Computed values

* Ca2Pd3AgSb4 (P-4m2): r2SCAN meta-GGA bare plasma frequency ωpl 3.85 eV, r.m.s. Fermi speed 6.49 ×10⁵ m/s, product of resistivity and mean free path 22.7 ×10⁻¹⁶ Ω m², smallest intraband plasma frequency 3.23 eV, maximum plasma energy ħω_p 4.13 eV, product of bulk resistivity and mean free path (ρ0λ) along the optimal axis 19.5 ×10⁻¹⁶ Ω m²
* Co6AgP4 (P-6m2): r2SCAN meta-GGA bare plasma frequency ωpl 2.02 eV, r.m.s. Fermi speed 2.98 ×10⁵ m/s, product of resistivity and mean free path 40.8 ×10⁻¹⁶ Ω m², smallest intraband plasma frequency 1.92 eV, maximum plasma energy ħω_p 2.21 eV, product of bulk resistivity and mean free path (ρ0λ) along the optimal axis 31.2 ×10⁻¹⁶ Ω m²
* Ga3CuLa (I-4m2): r2SCAN meta-GGA bare plasma frequency ωpl 4.74 eV, r.m.s. Fermi speed 7.87 ×10⁵ m/s, product of resistivity and mean free path 17.8 ×10⁻¹⁶ Ω m², smallest intraband plasma frequency 4.27 eV, maximum plasma energy ħω_p 4.96 eV, product of bulk resistivity and mean free path (ρ0λ) along the optimal axis 16.8 ×10⁻¹⁶ Ω m²
* V2MnNa2S6 (C2/m): r2SCAN meta-GGA bare plasma frequency ωpl 0.52 eV, r.m.s. Fermi speed 0.99 ×10⁵ m/s, product of resistivity and mean free path 203 ×10⁻¹⁶ Ω m², smallest intraband plasma frequency 0.25 eV, maximum plasma energy ħω_p 0.73 eV, product of bulk resistivity and mean free path (ρ0λ) along the optimal axis 115 ×10⁻¹⁶ Ω m²
* MoTa7 (Cmmm): r2SCAN meta-GGA bare plasma frequency ωpl 7.10 eV, r.m.s. Fermi speed 5.63 ×10⁵ m/s, product of resistivity and mean free path 5.73 ×10⁻¹⁶ Ω m², smallest intraband plasma frequency 6.34 eV, maximum plasma energy ħω_p 7.57 eV, product of bulk resistivity and mean free path (ρ0λ) along the optimal axis 4.81 ×10⁻¹⁶ Ω m²
* GaPdCa4 (C2/c): r2SCAN meta-GGA bare plasma frequency ωpl 2.32 eV, r.m.s. Fermi speed 3.20 ×10⁵ m/s, product of resistivity and mean free path 32.3 ×10⁻¹⁶ Ω m², smallest intraband plasma frequency 2.23 eV, maximum plasma energy ħω_p 2.42 eV, product of bulk resistivity and mean free path (ρ0λ) along the optimal axis 31.7 ×10⁻¹⁶ Ω m²
* Ga3SrBa3 (P63/mmc): r2SCAN meta-GGA bare plasma frequency ωpl 2.01 eV, r.m.s. Fermi speed 3.14 ×10⁵ m/s, product of resistivity and mean free path 40.1 ×10⁻¹⁶ Ω m², smallest intraband plasma frequency 1.95 eV, maximum plasma energy ħω_p 2.13 eV, product of bulk resistivity and mean free path (ρ0λ) along the optimal axis 40.1 ×10⁻¹⁶ Ω m²
* InRhPt2 (P4/mmm): r2SCAN meta-GGA bare plasma frequency ωpl 5.83 eV, r.m.s. Fermi speed 4.95 ×10⁵ m/s, product of resistivity and mean free path 7.84 ×10⁻¹⁶ Ω m², smallest intraband plasma frequency 5.38 eV, maximum plasma energy ħω_p 6.04 eV, product of bulk resistivity and mean free path (ρ0λ) along the optimal axis 7.45 ×10⁻¹⁶ Ω m²